Calculated properties

compound  space group  functional  remark  result
Er<sub>3</sub>Ni<sub>13</sub>B<sub>2</sub>  P6/mmm, No. 191  DFT (r2SCAN)  4f moments left out  fractional change in magnetic moment per fractional change in volume 1.80; bulk modulus 175 GPa
Cs<sub>2</sub>RbKF<sub>4</sub>  P2/m, No. 10  r2SCAN shifted to the HSE06 gap  -  n(0) 1.48; electronic dielectric constant 2.19; index of refraction n for 589 nm light 1.49; long-wavelength refractive-index anisotropy 0.004; optical birefringence at 589 nm 0.004; Abbe number V<sub>d</sub> 81
ordered Ti<sub>2</sub>Ga<sub>2.5</sub>Al<sub>0.5</sub>  P4/m, No. 83  DFT (r2SCAN)  -  magnitude of C<sub>Q</sub>(Al) 10.8 MHz; position of the highest-frequency peak in the aluminum NQR spectrum 3.25 MHz
Li<sub>2</sub>IrPtCd<sub>2</sub>In<sub>2</sub>  P-4m2, No. 115  DFT (r2SCAN)  -  average volume per atom 17 Å³/atom
Ca<sub>4</sub>Ag<sub>3</sub>Sn  R-3m, No. 166  DFT (r2SCAN)  -  bare Drude plasma energy 4.20 eV; unscreened plasma energy (minimum over polarisation directions) 4.14 eV; lowest plasmon excitation energy 10.64 eV; plasmonic quality factor −ε<sub>1</sub>/ε<sub>2</sub> at 633 nm 1.1; α<sub>s</sub> (opaque sample) 37 %; luminous transmittance of a 10 nm thick film 51 %
Mg<sub>14</sub>NiCu  Amm2, No. 38  DFT (r2SCAN)  -  interband contribution to ε<sub>2</sub> at 0.5 eV 87; interband contribution to ε<sub>2</sub> at 0.75 eV 48; interband contribution to ε<sub>2</sub> at 1 eV 77; interband contribution to ε<sub>2</sub> at 1.25 eV 68; interband contribution to ε<sub>2</sub> at 1.5 eV 43; interband contribution to ε<sub>2</sub> at 2 eV 16
Ba3CeSe7  Imm2  hybrid DFT (HSE06)  -  computed band gap 1.8 eV
MgGa<sub>4</sub>Al  P-6m2, No. 187  DFT (r2SCAN)  -  reflectance at 450 nm 82 %; reflectance at 550 nm 78 %; reflectance at 633 nm 75 %; reflectance at 650 nm 74 %
Tl<sub>6</sub>Se<sub>2</sub>S  C2/m, No. 12  r2SCAN+rVV10  -  ΔH<sub>f</sub> -0.4 eV per atom
C<sub>8</sub>H<sub>6</sub>Cl<sub>2</sub>CuN<sub>2</sub>  C2/m, No. 12  r2SCAN+rVV10  -  Bader partial charge averaged over Cu sites 1.03 e; Bader partial charge averaged over C sites 0.27 e; Bader partial charge averaged over N sites -1.28 e; Bader partial charge averaged over H sites 0.11 e; Bader partial charge averaged over Cl sites -0.63 e
robinsonite (Pb<sub>4</sub>Sb<sub>6</sub>S<sub>13</sub>)  -  hybrid DFT (HSE06)  -  computed band gap 1.5 eV
RbHgF<sub>4</sub>  C2/c, No. 15  hybrid DFT (HSE06)  -  computed minimum direct band gap 2.27 eV; computed E<sub>g</sub>^SOC 2.20 eV
Co<sub>2</sub>MoGa  P4/mmm, No. 123  DFT (r2SCAN)  -  average volume of cobalt atoms by Bader partitioning 12.1 Å3; average volume of molybdenum atoms by Bader partitioning 14.1 Å3; average volume of gallium atoms by Bader partitioning 11.9 Å3
ScHfSe<sub>3</sub>  C2/m, No. 12  DFT (r2SCAN)  -  average volume of scandium atoms by Bader partitioning 10.9 Å3; average volume of hafnium atoms by Bader partitioning 13.7 Å3; average volume of selenium atoms by Bader partitioning 30.7 Å3
RbScGa2Cl6  R3  r2SCAN + spin-orbit coupling  -  valence-band spin-splitting energy 0.00 meV; conduction band spin-splitting energy 0.00 meV
ReOBr<sub>4</sub>  I4/m, No. 87  hybrid DFT (HSE06)  -  size of the largest magnetic moment inside any rhenium atomic sphere 0.41 μB
K4Pa3Si4O17  C2/m  DFT (r2SCAN)  -  magnetization 0.024 T
LaNiIn  Pnma, No. 62  DFT (r2SCAN)  -  average volume of lanthanum atoms by Bader partitioning 23.1 Å3; average volume of nickel atoms by Bader partitioning 19.7 Å3; average volume of indium atoms by Bader partitioning 23.8 Å3
ScNiAl3  Pnma  DFT (r2SCAN)  -  average volume of scandium atoms by Bader partitioning 12.7 Å3; average volume of nickel atoms by Bader partitioning 28.9 Å3; average volume of aluminum atoms by Bader partitioning 13.0 Å3
PbZnO<sub>2</sub>  Pmn2<sub>1</sub>, No. 31  r2SCAN+rVV10  -  valence band DOS mass 3.9 mₑ; effective density of states at the valence band edge at 300 K 1.9e+20 cm⁻³; splitting of the top two valence bands 0.26 eV
RbAuNpSe<sub>3</sub>  Cmcm, No. 63  r2SCAN+rVV10  -  Bader partial charge averaged over Rb sites 0.81 e; Bader partial charge averaged over Au sites -0.17 e; Bader partial charge averaged over Np sites 1.88 e; Bader partial charge averaged over Se sites -0.84 e
ScMg5Pd6  P2/m  DFT (r2SCAN)  -  bulk modulus 105 GPa
C<sub>16</sub>H<sub>24</sub>Br<sub>2</sub>N<sub>4</sub>O<sub>2</sub>S<sub>2</sub>  P-1, No. 2  hybrid DFT (HSE06)  -  computed band gap 4.3 eV
Nb<sub>4</sub>Ge<sub>2</sub>CN  P-3m1, No. 164  DFT (r2SCAN)  -  electronic DOS at the Fermi energy 0.36 per eV per atom